gaseous TaCl4(OH)⁻, doublet, anion of: tetrachloro(hydroxo)tantalum; ωB97X-D3(BJ); shortest Ta-Cl distance (center to ligand) 2.352 Å; longest Ta-Cl distance (center to ligand) 2.450 Å; Ta-O distance 1.909 Å; smallest Cl-Ta-Cl angle 90 degrees; largest Cl-Ta-Cl angle 176 degrees; smallest Cl-Ta-O angle 86 degrees
gaseous TaCl5(PH3)⁺, doublet, in loosely held pieces, cation of: pentachloro(phosphine)tantalum; ωB97X-D3(BJ) (remark: DFT may falsely share the charge between the ion's pieces); shortest Ta-Cl distance 2.233 Å; Ta-P distance 4.197 Å
gaseous TaCl4(OMe); PBE0-D3(BJ); shortest Ta-Cl distance (centre to ligand) 2.277 Å; longest Ta-Cl distance (centre to ligand) 2.334 Å; Ta-O distance (centre to ligand) 1.842 Å; intrinsic atomic orbital charge on the central Ta 1.41 e; Bader charge on the central Ta 2.69 e
gaseous TaCl4(NiPr2); PBE0-D3(BJ); shortest Ta-Cl distance (centre to ligand) 2.286 Å; longest Ta-Cl distance (centre to ligand) 2.354 Å; Ta-N distance (centre to ligand) 1.898 Å; intrinsic atomic orbital charge on the central Ta 1.35 e; Bader charge on the central Ta 2.61 e
gaseous TaCl3(NEtMe), name: trichloro(ethylmethylamido)tantalum; ωB97X-D3(BJ); shortest Ta-Cl distance (center to ligand) 2.297 Å; longest Ta-Cl distance (center to ligand) 2.314 Å; Ta-N distance 1.921 Å; smallest Cl-Ta-Cl angle 103 degrees; largest Cl-Ta-Cl angle 126 degrees; smallest Cl-Ta-N angle 102 degrees
gaseous TaCl4(Me-amd), Me-amd: N,N'-dimethylacetamidinato; PBE0-D3(BJ); shortest Ta-Cl distance (centre to ligand) 2.311 Å; longest Ta-Cl distance (centre to ligand) 2.344 Å; shortest Ta-N distance (centre to ligand) 2.117 Å; longest Ta-N distance (centre to ligand) 2.120 Å; intrinsic atomic orbital charge on the central Ta 1.42 e; Bader charge on the central Ta 2.72 e
gaseous TaCl4(NEt2)⁻, doublet, anion of: tetrachloro(diethylamido)tantalum; ωB97X-D3(BJ); shortest Ta-Cl distance (center to ligand) 2.368 Å; longest Ta-Cl distance (center to ligand) 2.434 Å; Ta-N distance 1.965 Å; smallest Cl-Ta-Cl angle 88 degrees; largest Cl-Ta-Cl angle 171 degrees; smallest Cl-Ta-N angle 94 degrees
gaseous TaCl4(StBu), name: (tert-butanethiolato)tetrachlorotantalum; ωB97X-D3(BJ); shortest Ta-Cl distance (center to ligand) 2.290 Å; longest Ta-Cl distance (center to ligand) 2.312 Å; Ta-S distance 2.313 Å; smallest Cl-Ta-Cl angle 89 degrees; largest Cl-Ta-Cl angle 179 degrees; smallest Cl-Ta-S angle 85 degrees
gaseous TaCl4(dmp)⁺, doublet, cation of: tetrachloro(3-dimethylaminopropyl)tantalum; ωB97X-D3(BJ) (remark: the ion is at best metastable); shortest Ta-Cl distance (center to ligand) 2.230 Å; longest Ta-Cl distance (center to ligand) 2.293 Å; Ta-C distance (center to ligand) 2.692 Å; Ta-N distance 2.349 Å; smallest C-Ta-Cl angle 77 degrees; largest C-Ta-Cl angle 168 degrees
gaseous TaCl5(C2H4); PBE0-D3(BJ); shortest Ta-Cl distance (centre to ligand) 2.245 Å; longest Ta-Cl distance (centre to ligand) 2.313 Å; Ta-C distance (centre to ligand) 2.941 Å; intrinsic atomic orbital charge on the central Ta 1.30 e; Bader charge on the central Ta 2.62 e